First-principles data

rev-vdW-DF2 gives the reaction Ni(acac)2* → Ni(acac)* + acac* on Ni/Si-terminated NiSi(010) (axes b < a < c) (acac: acetylacetonate) (remark: this method missed its lab check; the surface itself rearranges; the barrier may be far too high, as the path may not begin at the reactant's lowest pose) an activation energy from the adsorbed reactant of 0.51 eV and an E<sub>TS</sub> − E(gas-phase reactant) of -3.25 eV.

rev-vdW-DF2 predicts that the reaction CH<sub>3</sub>OH* → CH<sub>3</sub>* + OH* on Ru(10-15) precovered with 1.2 chd per nm² (1.69 nm² cell, chd: 1,3-cyclohexadiene) (remark: this method missed its lab check on clean surfaces' barriers) has an activation energy from the adsorbed reactant of 1.44 eV, a reverse barrier referenced to the products adsorbed separately of 2.66 eV and an E<sub>TS</sub> − E(gas-phase reactant) of 0.63 eV.

optB88-vdW//rev-vdW-DF2 gives the reaction N2H4* → 2 NH2* on Mo(110) precovered with 1.1 PhMe per nm² (lateral cell area: 1.75 nm²) (remark: the same calculation in rev-vdW-DF2 missed its lab check on clean surfaces' barriers) an activation energy from the adsorbed reactant of 0.23 eV and a reverse barrier referenced to the products adsorbed separately of 2.99 eV.

r²SCAN+rVV10//rev-vdW-DF2 predicts that CH<sub>3</sub>CH<sub>2</sub>OH* → CH<sub>3</sub>CHOH* + H*, Rh(111), 2.5 Me-amd nm⁻² precoverage (1.57 nm² cell, Me-amd: N,N'-dimethylacetamidinate) (remark: the same calculation in rev-vdW-DF2 missed its lab check on clean surfaces' barriers; the slab's lower magnetic state isn't used) has an activation energy from the adsorbed reactant of 0.75 eV and a reverse barrier referenced to the products adsorbed separately of 0.95 eV.

r²SCAN+rVV10//rev-vdW-DF2 gives the reaction AlH3(N(CH3)3)* → AlH3* + N(CH3)3* on Al/Rh-terminated RhAl(110) precovered with 5.9 Cl per nm² (lateral cell area: 1.01 nm²) (remark: the same calculation in rev-vdW-DF2 missed its lab check on clean surfaces' barriers; the layer rearranges into a higher form than its reference, and a lower one may exist; the barrier may be too high, as the path starts above the reactants' lowest state; only an estimate, as no saddle converged) an activation energy from the adsorbed reactant of 1.22 eV.

RPBE//rev-vdW-DF2 gives the bond-breaking step CHCHCHCHCCHCH* → CHCHCHCHC* + C<sub>2</sub>H<sub>2</sub>* on η2-CuAl(001) (b < c < a) terminated in Al/Cu (remark: the surface itself rearranges; only an estimate, as no saddle converged) an activation energy from the adsorbed reactant of 1.98 eV.

optB88-vdW//rev-vdW-DF2 predicts that the splitting of adsorbed dimethyl(cyclopentadienyl)aluminium into methyl(cyclopentadienyl)aluminium and CH<sub>3</sub>, all adsorbed, on the mixed Al/Ni termination of NiAl(110) (remark: the same calculation in rev-vdW-DF2 missed its lab check; an adsorbate's ring lies on the surface, and has nearly left its metal) has an activation energy from the adsorbed reactant of 0.16 eV.

optB88-vdW//rev-vdW-DF2 predicts that cleavage of bromine from surface-bound MoBr<sub>2</sub>, with MoBr and Br both staying adsorbed, on Mo<sub>5</sub>Si<sub>3</sub>(110) terminated by silicon (remark: the same calculation in rev-vdW-DF2 missed its lab check) has an activation energy from the adsorbed reactant of 1.36 eV.

r²SCAN+rVV10//rev-vdW-DF2 gives the reaction HCOOH* → CHOH* + O* on Ir(211) precovered with 1.6 (MeCp) per nm² (1.82 nm² cell) (remark: the same calculation in rev-vdW-DF2 missed its lab check on clean surfaces' barriers) an activation energy from the adsorbed reactant of 0.61 eV and a reverse barrier referenced to the products adsorbed separately of 1.33 eV.

r²SCAN+rVV10//rev-vdW-DF2 predicts that the decomposition of Si<sub>2</sub>Cl<sub>6</sub>* to SiCl<sub>2</sub>SiCl<sub>3</sub>* + Cl* over silicon-terminated tetragonal MoSi<sub>2</sub>(112) with preadsorbed iodine (4.8 atoms/nm²) (lateral cell area: 1.24 nm²) (remark: the same calculation in rev-vdW-DF2 missed its lab check on clean surfaces' barriers; the barrier may be too high, as the path starts above the reactants' lowest state; the surface itself rearranges; the layer rearranges into a higher form than its reference, and a lower one may exist) has an activation energy from the adsorbed reactant of 1.94 eV and an E<sub>TS</sub> − E(gas-phase reactant) of 1.50 eV.

optB88-vdW//rev-vdW-DF2 predicts that the reaction Al(CH3CH(CH2)CH3)Cl* → AlCl* + CH3CH(CH2)CH3* on Al-terminated Ni2Al3(10-11) (remark: the same calculation in rev-vdW-DF2 missed its lab check; the barrier may be too low, as DFT didn't follow the whole path) has an activation energy from the adsorbed reactant of 0.45 eV.

rev-vdW-DF2 predicts that NH<sub>2</sub>(a) → NH(a) + H(a) on RuAl(110)-Al/Ru (remark: this method missed its lab check) has an activation energy from the adsorbed reactant of 0.71 eV.

r²SCAN+rVV10//rev-vdW-DF2 predicts that CH<sub>3</sub>CCHCCH<sub>3</sub>(a) → CH<sub>3</sub>CCHCCH<sub>2</sub>(a) + H(a) on CoSi<sub>2</sub>(110)-Co/Si (remark: the same calculation in rev-vdW-DF2 missed its lab check) has an activation energy from the adsorbed reactant of 1.07 eV.

RPBE//rev-vdW-DF2 gives the reaction dmap* → CH3N(CH2)CH2CH(CH3)O* + H* on Al/Cu-terminated θ-CuAl2(101) (dmap: 1-dimethylamino-2-propoxide) an activation energy from the adsorbed reactant of 1.87 eV.

rev-vdW-DF2 predicts that the reaction Sc(Cp)* → Sc(cyclo[CCHCHCHCH])* + H* on Al/Sc-terminated Al3Sc(111) precovered with 6.9 Sc per nm² (lateral cell area: 1.16 nm²) (remark: this method missed its lab check on clean surfaces' barriers; the program warned about an electronic state) has an activation energy from the adsorbed reactant of 0.38 eV and a reverse barrier referenced to the products adsorbed separately of 1.24 eV.

r²SCAN+rVV10//rev-vdW-DF2 gives the reaction AlCl3* → AlCl2* + Cl* on Al-terminated Al3Ti(110) precovered with 6.4 I per nm² (1.4 nm² cell) (remark: the same calculation in rev-vdW-DF2 missed its lab check on clean surfaces' barriers; an adsorbed state may be short-lived; the layer has a lower arrangement that the search missed; the saddle has no imaginary mode on a rigid slab; getting through the layer probably has a higher barrier; the saddle is mainly another motion than the bond's breaking) an activation energy from the adsorbed reactant of 1.54 eV.

RPBE//rev-vdW-DF2 predicts that the SiH<sub>2</sub>Cl<sub>2</sub>* → SiHCl<sub>2</sub>* + H* step on Ni-terminated δ-Ni<sub>2</sub>Si (100) (indexed with b < a < c) bearing a precoverage of 22.9 Ni per square nanometre (lateral cell area: 1.05 nm²) (remark: an adsorbed state may be short-lived; it may split as it lands; the saddle is mainly another motion than the bond's breaking) has an activation energy from the adsorbed reactant of 0.11 eV.

RPBE//rev-vdW-DF2 gives the reaction Hf(cyclo[CCHCHCHCH])(NH)* → Hf(NH)* + cyclo[CCHCHCHCH]* on Hf/N-terminated HfN(100) (remark: a much lower path may exist; DFT didn't follow the whole path; the saddle is mainly another motion than the bond's breaking) an activation energy from the adsorbed reactant of 2.66 eV.